First-principles data

With DFT-r2SCAN, we obtain for Mn2RuTlTe [P4/nmm] an energy of formation of -0.21 eV/atom. With DFT-r2SCAN, we obtain for Bi2Mn2O3Se2 [I4/mmm] a volume of 17.1 Å³/atom. Calculations on SrTcO3 [Pm-3m] (kelvin: 600) with PBEsol+DMFT on the frontier bands at 600 K, paramagnetic yield a paramagnet's gap by DMFT on the frontier bands of 1.6 eV, a paramagnet's lasting local moment along one axis by DMFT on the frontier bands of 2.9 μB and an instantaneous local moment along one axis by DMFT on the frontier bands of 2.9 μB. With DFT-r2SCAN, we obtain for MnCo4SiB2 [I4/mcm] a density of 7.33 g/cm³, an energy above competing phases of 110 meV/atom, a cohesive energy of 5.18 eV/atom and a states at Fermi level of 0.33 per eV per atom.